| compound | case | method | remark | result |
|---|---|---|---|---|
| amorphous In-Ga oxide (In:Ga = 3:1) | O atom (bonded to 3 In and 1 Ga; 3.83 Å from the defect) at interstitial H (charge +1; as a hydroxyl; nearest metals In at 2.7 Å, In at 2.7 Å, In at 2.8 Å, In at 2.9 Å and In at 3.0 Å) | HSE06 on r2SCAN geometries | such values missed their lab check; a learned potential made the glass; includes a lasting rearrangement of the glass; the sign means little, as η is near 1 | ¹⁷O quadrupole coupling constant (C_Q) 2.89 MHz |
| amorphous In-Zn oxide (In:Zn = 1:2) | O atom (bonded to 1 In and 3 Zn at 2.05 to 2.16 Å), defect-free, quenched sample 6 | LAK on r2SCAN geometries | such values missed their lab check; a learned potential made the glass | ¹⁷O quadrupole coupling constant (C_Q) 5.36 MHz |
| non-crystalline In-Ga oxide of metal composition In:Ga = 2:1 | O atom (bonded to 2 In and 2 Ga; 2.17 Å from the defect) at an O vacancy (charge +2; the missing O was bonded to 1 In and 2 Ga; nearest metals Ga at 2.1 Å, Ga at 2.2 Å, In at 2.3 Å, Ga at 3.2 Å and In at 3.5 Å) | HSE06 on r2SCAN geometries | such values missed their lab check; a learned potential made the glass | ¹⁷O quadrupole coupling constant (C_Q) -2.42 MHz |
| non-crystalline In-Ga oxide of metal composition In:Ga = 1:5 | O atom (bonded to 3 Ga; 3.02 Å from the defect) at an O vacancy (charge 0; the missing O was bonded to 3 Ga; nearest metals Ga at 1.4 Å, Ga at 1.6 Å, Ga at 2.8 Å, Ga at 3.2 Å and Ga at 3.4 Å) | HSE06 on r2SCAN geometries | such values missed their lab check; a learned potential made the glass | ¹⁷O quadrupole coupling constant (C_Q) 5.07 MHz |
| amorphous In-Ga-Zn oxide (In:Ga:Zn = 1:2:1) | O atom (bonded to 1 In, 1 Ga and 1 Zn; 3.29 Å from the defect) at an O vacancy holding one H (charge -1; as H on metal; the missing O was bonded to 1 In, 1 Ga and 1 Zn; nearest metals Ga at 1.6 Å, Zn at 1.7 Å, In at 2.5 Å, Zn at 3.2 Å and Ga at 3.2 Å) | LAK on r2SCAN geometries | such values missed their lab check; a learned potential made the glass; metals trap two of the electrons, and in HSE06 such forms are almost never as stable as charge +1 | ¹⁷O quadrupole coupling constant (C_Q) 4.97 MHz |
| amorphous In-Ga oxide (In:Ga = 1:2) | O atom (bonded to 3 Ga; 2.78 Å from the defect) at an O vacancy (charge +2; the missing O was bonded to 3 Ga; nearest metals Ga at 2.0 Å, Ga at 2.1 Å, Ga at 2.2 Å, In at 3.2 Å and Ga at 3.7 Å) | LAK on r2SCAN geometries | such values missed their lab check; a learned potential made the glass; includes a lasting rearrangement of the glass | ¹⁷O quadrupole coupling constant (C_Q) 6.41 MHz |
| non-crystalline Ga-Zn oxide of metal composition Ga:Zn = 1:1 | O atom (bonded to 2 Ga and 1 Zn; 2.51 Å from the defect) at interstitial H (charge -1; as a hydroxyl; nearest metals Ga at 2.5 Å, Zn at 2.6 Å, Zn at 2.7 Å, Ga at 2.7 Å and Ga at 3.6 Å) | r2SCAN | such values missed their lab check; a learned potential made the glass; metals trap two of the electrons; includes a lasting rearrangement of the glass | ¹⁷O quadrupole coupling constant (C_Q) 4.96 MHz; electric field gradient asymmetry parameter 0.29 |
| amorphous Ga2O3 | O atom (bonded to 3 Ga; 2.73 Å from the defect) at an O vacancy (charge 0; the missing O was bonded to 3 Ga; nearest metals Ga at 1.6 Å, Ga at 1.6 Å, Ga at 2.7 Å, Ga at 3.1 Å and Ga at 3.6 Å) | HSE06 on r2SCAN geometries | such values missed their lab check; a learned potential made the glass | ¹⁷O quadrupole coupling constant (C_Q) 6.37 MHz |
| a-InGaZnO (In:Ga:Zn = 2:3:1) | O atom (of a hydroxyl; neighbours Zn at 2.23 Å (which has 5 O), Ga at 2.32 Å (5 O), In at 2.39 Å (6 O), In at 2.45 Å (6 O); H at 0.971 Å; 0.97 Å from the defect) at an O vacancy holding two H (charge +2; as one H on metal and a hydroxyl; the missing O was bonded to 1 In and 2 Ga; nearest metals Ga at 1.9 Å, In at 2.1 Å, Ga at 2.5 Å, In at 3.1 Å and Ga at 3.5 Å) | LAK on r2SCAN geometries | such values missed their lab check; a learned potential made the glass | ¹⁷O quadrupole coupling constant (C_Q) -6.82 MHz; electric field gradient asymmetry parameter 0.27 |
| a-InGaZnO (In:Ga:Zn = 3:2:1) | O atom (bonded to 1 In and 2 Ga; to 2 In and 2 Ga without the defect; 2.29 Å from the defect) at an O vacancy (charge 0; the missing O was bonded to 1 In and 2 Ga; nearest metals Ga at 1.5 Å, In at 1.9 Å, Ga at 2.2 Å, Ga at 3.4 Å and Ga at 3.5 Å) | HSE06 on r2SCAN geometries | such values missed their lab check; a learned potential made the glass | ¹⁷O quadrupole coupling constant (C_Q) 5.78 MHz |
| InGaZnO4 in a low-density amorphous state at 5.53 g/cm³ | O atom (bonded to 3 Ga; 3.27 Å from the defect) at interstitial H (charge +1; as a hydroxyl; nearest metals Ga at 2.3 Å, Zn at 2.4 Å, Zn at 2.5 Å, Zn at 2.5 Å and Ga at 2.9 Å) | HSE06 on r2SCAN geometries | such values missed their lab check; a learned potential made the glass; the sign means little, as η is near 1 | ¹⁷O quadrupole coupling constant (C_Q) 4.98 MHz |
| a-InGaZnO (In:Ga:Zn = 2:1:3) | O atom (neighbours Zn at 1.94 Å (which has 4 O), Zn at 1.97 Å (4 O), In at 2.08 Å (5 O), Zn at 2.47 Å (5 O); 3.86 Å from the defect) at an O vacancy (charge +2; the missing O was bonded to 1 In and 3 Zn; nearest metals Zn at 1.9 Å, Zn at 2.1 Å, In at 2.5 Å, Zn at 2.6 Å and Zn at 3.1 Å) | HSE06 on r2SCAN geometries | such values missed their lab check; a learned potential made the glass | ¹⁷O quadrupole coupling constant (C_Q) 4.61 MHz; electric field gradient asymmetry parameter 0.70 |
| a-InGaZnO (In:Ga:Zn = 3:1:1) | O atom (bonded to 3 In and 1 Zn; 3.96 Å from the defect) at an O vacancy holding one H (charge -1; as H on metal; the missing O was bonded to 2 In and 1 Ga; nearest metals In at 2.0 Å, Ga at 2.2 Å, In at 2.3 Å, In at 3.4 Å and Ga at 3.6 Å) | HSE06 on r2SCAN geometries | such values missed their lab check; a learned potential made the glass; metals trap two of the electrons, and in HSE06 such forms are almost never as stable as charge +1; the sign means little, as η is near 1 | ¹⁷O quadrupole coupling constant (C_Q) 2.58 MHz |
| non-crystalline Ga-Zn oxide of metal composition Ga:Zn = 1:2 | O atom (bonded to 1 Ga and 3 Zn; to 2 Ga and 1 Zn without the defect; 2.58 Å from the defect) at interstitial H (charge -1; as H on metal; nearest metals Ga at 1.6 Å, Ga at 2.4 Å, Zn at 3.0 Å, Zn at 3.2 Å and Zn at 3.3 Å) | HSE06 on r2SCAN geometries | such values missed their lab check; a learned potential made the glass; usually not the lowest form at this charge; includes a lasting rearrangement of the glass | ¹⁷O quadrupole coupling constant (C_Q) 3.36 MHz |
| non-crystalline In-Zn oxide of metal composition In:Zn = 1:3 | O atom (bonded to 1 In and 3 Zn; 2.62 Å from the defect) at an O vacancy with one H 2.1 Å away (charge -1; as H on metal; the missing O was bonded to 2 In and 2 Zn; the metals nearest to the vacant site are Zn at 1.7 Å, In at 2.0 Å, Zn at 2.3 Å, In at 2.6 Å and Zn at 2.6 Å) | LAK on r2SCAN geometries | such values missed their lab check; a learned potential made the glass; it may ionize in a larger cell; metals trap two of the electrons, and in HSE06 such forms are almost never as stable as charge +1 | ¹⁷O quadrupole coupling constant (C_Q) -1.40 MHz |
| a-InGaZnO (In:Ga:Zn = 1:4:1) | O atom (bonded to 2 In and 1 Ga at 1.86 to 2.23 Å), defect-free quenched configuration #4 | LAK on r2SCAN geometries | such values missed their lab check; a learned potential made the glass | ¹⁷O quadrupole coupling constant (C_Q) 4.43 MHz |